V_As–Be_Ga in CuAu-I ordered InGaAs2 (In and Ga in alternate (001) planes (the real alloy is mostly random), charge +2, Cs symmetry, local vibrational mode: the 2nd highest of 3) was studied in r²SCAN, where its fractional contribution of the defect's beryllium atom to the kinetic energy of the mode equals 0.93, its kinetic energy distribution (KED) fraction for the more strongly contributing of 2 As atoms located 2.23 Å from the defect Be equals 0.03, its proportion of the vibrational mode's kinetic energy carried by an As neighbour 2.23 Å away from the Be of the defect (lesser share of 2 such neighbours) equals 0.03 and its tilt of the defect Be atom's oscillation direction away from the c-axis equals 90 degrees.

P_Si–N_O in zircon-type HfSiO4 (charge 0, Cs symmetry, local vibrational mode: the 2nd highest of 2, in a phonon gap) was studied in r²SCAN (remark: may lie within the host's longitudinal optical band), where its fractional contribution of the defect's phosphorus atom to the kinetic energy of the mode equals 0.25, its fractional contribution of the defect's nitrogen atom to the kinetic energy of the mode equals 0.24, its fractional contribution to the mode's kinetic energy from the largest contributor of 3 oxygen atoms 1.57 Å from the defect's phosphorus equals 0.10, its mode kinetic energy fraction on O at 1.57 Å from the defect P atom (2nd highest value among 3 such neighbors) equals 0.10, its fractional contribution to the mode's kinetic energy from the 3rd largest contributor of 3 oxygen atoms 1.57 Å from the defect's phosphorus equals 0.07 and its tilt of the defect P atom's oscillation direction away from the c-axis equals 0 degrees.

Within r²SCAN, N_S–F_S in molybdenite (MoS2) (P63/mmc, No. 194) (2H polytype, at the measured lattice, charge -1, Cs symmetry, local vibrational mode: the 5th highest of 5, in a phonon gap) is found to have a fractional contribution of the defect's fluorine atom to the kinetic energy of the mode of 0.66, a fraction of the mode's kinetic energy on a Mo atom 1.99 Å from the defect's N atom of 0.07, a fraction of the mode's kinetic energy on a Mo atom 1.98 Å from the defect's N atom of 0.06 and a tilt of the defect F atom's oscillation direction away from the c-axis of 90 degrees.

The point defect Li_Zn in zincite (ZnO) (charge -1, C3v symmetry, local vibrational mode: the 2nd highest of 2, in a phonon gap) was studied in r²SCAN, where its normalized kinetic energy distribution (KED) weight in the mode for a neighboring O atom 1.98 Å away from the defect's Li equals 0.34, its fractional contribution of the defect's lithium atom to the kinetic energy of the mode equals 0.12, its squared amplitude of the normalized mass-weighted eigenvector on a nearby Zn atom (larger value of 2 such atoms) equals 0.08, its modal KE fraction (nearby Zn, lower value of 2) equals 0.08, its fractional contribution to the mode's kinetic energy from the largest contributor of 3 oxygen atoms 1.97 Å from the defect's lithium equals 0.04 and its mode kinetic energy fraction on O at 1.97 Å from the defect Li atom (2nd highest value among 3 such neighbors) equals 0.04.

V_As–C_As in zincblende AlAs (charge 0, Cs symmetry, local vibrational mode: the 3rd highest of 11 found about its light atoms, mainly a stretch of Al-C) was studied in r²SCAN (remark: the defect has a further local mode, which wasn't calculated), where its fractional contribution of the defect's carbon atom to the kinetic energy of the mode equals 0.82, its fractional contribution to the mode's kinetic energy from the largest contributor of 3 aluminum atoms 2.04 Å from the defect's carbon equals 0.11, its normalized kinetic energy distribution (KED) weight in the mode for a neighboring Al atom 1.96 Å away from the defect's C equals 0.02, its mode kinetic energy fraction on Al at 2.04 Å from the defect C atom (2nd highest value among 3 such neighbors) equals 0.02, its fractional contribution to the mode's kinetic energy from the 3rd largest contributor of 3 aluminum atoms 2.04 Å from the defect's carbon equals 0.02 and its angle between ⟨111⟩ and the displacement of the defect C atom equals 4 degrees.

Within r²SCAN, B on Si's site next to Sb on Si's site in zinc-blende SiGe (F-43m) (an ordered alloy, charge 0, Cs symmetry, local vibrational mode: the 3rd highest of 3) is found to have a fractional contribution of the defect's boron atom to the kinetic energy of the mode of 0.92, a fraction of the mode's kinetic energy on a Ge atom 2.15 Å from the defect's B atom of 0.04 and an angle between ⟨111⟩ and the displacement of the defect B atom of 17 degrees.

Within r²SCAN, V_Te–N_Te in ZnTe (F-43m, No. 216) (charge +1, Cs symmetry, local vibrational mode: the 5th highest of 6 found about its light atoms, mostly of atoms other than the defect's N, in a phonon gap) (remark: the structure may be metastable in r2SCAN; further local modes may be missing) is found to have a fractional contribution of the defect's nitrogen atom to the kinetic energy of the mode of 0.03.

Within r²SCAN, In on Ga's site next to interstitial Be in wurtzite GaN (P63mc) (charge +2, Cs symmetry, local vibrational mode: the 4th highest of 5, in a phonon gap) is found to have a normalized kinetic energy distribution (KED) weight in the mode for a neighboring N atom 1.63 Å away from the defect's Be of 0.34, a fractional contribution of the defect's beryllium atom to the kinetic energy of the mode of 0.18, a normalized kinetic energy distribution (KED) weight in the mode for a neighboring N atom 1.67 Å away from the defect's Be of 0.18, a normalized kinetic energy distribution (KED) weight in the mode for a neighboring N atom 1.68 Å away from the defect's Be of 0.12, a fraction of the mode's kinetic energy on a Ga atom 2.24 Å from the defect's Be atom of 0.05 and a fraction of the mode's kinetic energy on a Ga atom 2.28 Å from the defect's Be atom of 0.02.